Simulation summary

compound  space group  method  remark  energy relative to the composition-weighted average of InTeI and GaTeI in their C2/m forms [meV/atom]
In3GaTe4I4  P1, no. 1  optB86b-vdW  doubtful: it includes the strain energy of another functional's geometry  3.590
InGaTe2I2  P1, no. 1  optPBE-vdW  -  8.231